A cadmium dopant on a gold site (Cd<sub>Au</sub>) in hexagonal AgAu (space group P-6m2) (doped with 8.33% cadmium) was studied in DFT (r2SCAN), where its density of states within about 0.4 eV of the Fermi level equals 0.225 states/eV per atom.
Within r2SCAN+SOC, a neutral gold monovacancy (V<sub>Au</sub>) (next to 7 Au, 1 Ba and 6 Pd) in monoclinic Au<sub>7</sub>Pd<sub>5</sub>Ba (space group C2) (26-atom simulation cell) is found to have a density of states within about 0.4 eV of the Fermi level of 0.504 states/eV per atom.
A neutral Ga vacancy (10-fold site) in CuGa5 (space group I4/mcm) (24-atom cell) was studied in DFT (r2SCAN) (remark: doubtful), where its density of states within about 0.4 eV of the Fermi level equals 0.254 states/eV per atom.
A neutral zirconium antisite on the rhodium site (Zr<sub>Rh</sub>) in tetragonal CuRhZrSi<sub>2</sub> (space group I-4m2) (25-atom simulation cell) was studied in optB86b-vdW, where its density of states within about 0.4 eV of the Fermi level equals 0.468 states/eV per atom.
Si substituting for In in V4InAlC2 (space group P-6m2) (1 in 4) was studied in DFT-LDA, where its density of states within about 0.4 eV of the Fermi level equals 0.618 states/eV per atom.
An aluminum dopant on an indium site (Al<sub>In</sub>) in monoclinic InAu<sub>3</sub>Pd (space group C2/c) (substitution level 1/6) was studied in DFT (PBEsol), where its density of states within about 0.4 eV of the Fermi level equals 0.295 states/eV per atom.
Within SG4, tetragonal ZnLa<sub>4</sub>Mg<sub>3</sub> (space group P4/mmm) is found to have a density of states within about 0.4 eV of the Fermi level of 1.030 states/eV per atom.
cubic AlNiCuTi (space group F-43m) was studied in MS-B86bl, where its density of states within about 0.4 eV of the Fermi level equals 0.505 states/eV per atom.
A carbon dopant on a boron site (C<sub>B</sub>) in hexagonal TaTi<sub>2</sub>B<sub>6</sub> (space group P6/mmm) (substitution level 1/18) was studied in DFT (PBEsol), where its density of states within about 0.4 eV of the Fermi level equals 0.239 states/eV per atom.
Within hybrid DFT (HSE06), Pd2TeSe3 (space group Pc) is found to have a density of states within about 0.4 eV of the Fermi level of 0.448 states/eV per atom.
A neutral Sn vacancy in Cu4In3Sn (space group Pmm2) (32-atom cell) was studied in DFT (PBEsol), where its density of states within about 0.4 eV of the Fermi level equals 0.326 states/eV per atom.
Within vdW-DF3-opt2, monoclinic Sn<sub>4</sub>Pd (space group C2/m) is found to have a density of states within about 0.4 eV of the Fermi level of 0.457 states/eV per atom.
Within OFR2, a lead dopant on an aluminum site (Pb<sub>Al</sub>) (next to 1 N) in monoclinic Al<sub>2</sub>In<sub>3</sub>N<sub>4</sub>As (space group Cm) (substitution level 1/6) is found to have a density of states within about 0.4 eV of the Fermi level of 0.118 states/eV per atom.
cubic PdLaSi (space group P2<sub>1</sub>3) was studied in DFT (r2SCAN), where its density of states within about 0.4 eV of the Fermi level equals 0.506 states/eV per atom.
A neutral Sn-on-Y antisite in Y4Sn3 (space group I-43d) (28-atom cell) was studied in BEEF-vdW, where its density of states within about 0.4 eV of the Fermi level equals 0.509 states/eV per atom.
monoclinic Cu<sub>2</sub>MgSrP<sub>2</sub> (space group C2/m) was studied in DFT-LDA, where its density of states within about 0.4 eV of the Fermi level equals 0.100 states/eV per atom.
Within hybrid DFT (HSE06), tetragonal Al<sub>8</sub>Fe<sub>4</sub>Nd (space group I4/mmm) is found to have a density of states within about 0.4 eV of the Fermi level of 0.320 states/eV per atom, a spin polarisation near the Fermi level of -25.93 % and a largest spin moment on one atom of 2.968 μB.
hexagonal Ga<sub>9</sub>Co<sub>2</sub>Sr (space group P6/mmm) was studied in rVV10 (remark: doubtful), where its density of states within about 0.4 eV of the Fermi level equals 0.257 states/eV per atom.
A neutral gold monovacancy (V<sub>Au</sub>) (site 1 of 3) in monoclinic Au<sub>6</sub>La (space group C2/c) (28-atom simulation cell) was studied in DFT (PBEsol), where its density of states within about 0.4 eV of the Fermi level equals 0.380 states/eV per atom.
A neutral niobium monovacancy (V<sub>Nb</sub>) in tetragonal MoNbO<sub>4</sub> (space group I-4m2) (30-atom simulation cell) was studied in HSEsol (remark: doubtful: the run may have ended in a false, metastable or unconverged electronic or spin state), where its density of states within about 0.4 eV of the Fermi level equals 0.294 states/eV per atom.
Within DFT (PBEsol), cubic AlNi<sub>2</sub>Mg (space group Fm-3m) is found to have a density of states within about 0.4 eV of the Fermi level of 0.553 states/eV per atom.
Neutral interstitial argon (Ar<sub>i</sub>) in hexagonal Al<sub>3</sub>Ti<sub>10</sub>Sb<sub>3</sub> (space group P-62m) (32-atom simulation cell) was studied in DFT-LDA, where its density of states within about 0.4 eV of the Fermi level equals 0.836 states/eV per atom.
Within LAK, a neutral Mg vacancy in Mg3Y (space group Pm-3m) (32-atom cell) is found to have a density of states within about 0.4 eV of the Fermi level of 0.686 states/eV per atom.
A tin dopant on an iron site (Sn<sub>Fe</sub>) (next to 8 Fe) in cubic Fe<sub>11</sub>Si<sub>5</sub> (space group Pm-3m) (doped with 9.09% tin) was studied in DFT-LDA, where its density of states within about 0.4 eV of the Fermi level equals 0.672 states/eV per atom, its spin polarisation near the Fermi level equals 28.40 %, its net spin moment of the cell equals 8.407 μB and its largest spin moment on one atom equals 2.834 μB.